Simulation summary

Ta3Ru4Cu in Pmmm
functional: DFT-r2SCAN
total DOS at the Fermi energy calculated with SOC: 0.27 per eV per atom
cohesive energy including spin-orbit coupling: 6.72 eV atom⁻¹

B4OsTb in Pbam
functional: DFT-r2SCAN
total DOS at the Fermi energy calculated with SOC: 0.14 per eV per atom

Y2HfPd9 in P4/mmm
functional: DFT-r2SCAN
total DOS at the Fermi energy calculated with SOC: 0.25 per eV per atom

WPd12Al3 in P4/mmm
functional: DFT-r2SCAN
total DOS at the Fermi energy calculated with SOC: 0.46 per eV per atom

BaGe3Pt3 in Pm-3n
functional: DFT-r2SCAN
total DOS at the Fermi energy calculated with SOC: 0.49 per eV per atom

B4FeIr2Rh2Y2 in Fmmm
functional: DFT-r2SCAN
total DOS at the Fermi energy calculated with SOC: 0.17 per eV per atom
cohesive energy including spin-orbit coupling: 6.21 eV atom⁻¹

Ga4La2MnPt3 in P-4m2
functional: DFT-r2SCAN
total DOS at the Fermi energy calculated with SOC: 0.59 per eV per atom

AcAuSi in P63/mmc
functional: DFT-r2SCAN
total DOS at the Fermi energy calculated with SOC: 0.34 per eV per atom

Ni6TaZn in P4/mmm
functional: DFT-r2SCAN
total DOS at the Fermi energy calculated with SOC: 0.52 per eV per atom
cohesive energy including spin-orbit coupling: 4.82 eV atom⁻¹

I2La2S in R-3m
functional: r2SCAN+rVV10
total DOS at the Fermi energy calculated with SOC: 0.28 per eV per atom

BiRhSb in P2_1/c
functional: DFT-r2SCAN
total DOS at the Fermi energy calculated with SOC: 0.07 per eV per atom

Ag3Al2Au8 in P2/m
functional: DFT-r2SCAN
total DOS at the Fermi energy calculated with SOC: 0.29 per eV per atom